Calculated properties

- Co₃LaSi₂ (P6/mmm, no. 191): PBEsol (remark: doubtful) average DOS within approximately ±0.2 eV of the Fermi level 0.427 states/eV per atom
- MoNbN₂ (P3̄m1, no. 164), uniaxially strained by -3% along [0001]: PBEsol average DOS within approximately ±0.2 eV of the Fermi level 0.396 states/eV per atom
- MnS₂ (Pnnm, no. 58): PBE (remark: doubtful) average DOS within approximately ±0.2 eV of the Fermi level 0.237 states/eV per atom
- hcp Pd (P63/mmc): r2SCAN average DOS within approximately ±0.2 eV of the Fermi level 2.200 states/eV per atom, Fermi velocity averaged over the Fermi surface 2.585 10⁵ m/s, Hill shear modulus 30.27 GPa, Hill-averaged Young's modulus 86.08 GPa, C11 236.9 GPa, C12 194.0 GPa [observed: Pd (Fm-3m): shear modulus = 48 GPa (polycrystal, 298 K); Pd (fcc, Fm-3m): Young's modulus = 123 GPa]
- NiAs-type SnPt (P6₃/mmc, no. 194): rev-vdW-DF2 average DOS within approximately ±0.2 eV of the Fermi level 0.398 states/eV per atom, Fermi velocity averaged over the Fermi surface 9.435 10⁵ m/s
- RbCrO₂ (R3̄m, no. 166), P = 10 GPa: vdW-DF-cx average DOS within approximately ±0.2 eV of the Fermi level 0.310 states/eV per atom, Fermi velocity averaged over the Fermi surface 2.193 10⁵ m/s, spin polarization around the Fermi energy 61.67 %, maximum atom-resolved spin moment 2.783 μB
- VTiC₂ (R3̄m, no. 166): WC average DOS within approximately ±0.2 eV of the Fermi level 0.408 states/eV per atom
- TiNbSiGe (Pmmm, no. 47): PBE average DOS within approximately ±0.2 eV of the Fermi level 0.609 states/eV per atom, Fermi velocity averaged over the Fermi surface 4.597 10⁵ m/s
- AgCo (Cmmm, no. 65): revTPSS average DOS within approximately ±0.2 eV of the Fermi level 0.752 states/eV per atom, Fermi velocity averaged over the Fermi surface 4.187 10⁵ m/s, spin polarization around the Fermi energy -62.98 %, maximum atom-resolved spin moment 1.825 μB
- CuAgMg (Imma, no. 74), uniaxially strained by +2% along [010]: PW91 average DOS within approximately ±0.2 eV of the Fermi level 0.372 states/eV per atom
- GaIn₂NSb₂ (P3m1, no. 156): PBEsol average DOS within approximately ±0.2 eV of the Fermi level 0.203 states/eV per atom
- Sn₂Au₃Ni₃ (R3̄m, no. 166), under biaxial strain of -1.5% in the (112̄0) plane: PBEsol average DOS within approximately ±0.2 eV of the Fermi level 0.454 states/eV per atom, strain energy 2.004 meV per atom, mean in-plane stress σ_∥ (positive = tensile) -1.484 GPa